Calculated properties

When CaO2 (calcium peroxide) [I4/mmm] is calculated with HSE06 hybrid DFT (remark: doubtful: two programs disagree under PBEsol), the hole conductivity effective mass (directional harmonic mean) is 1.867 m_0.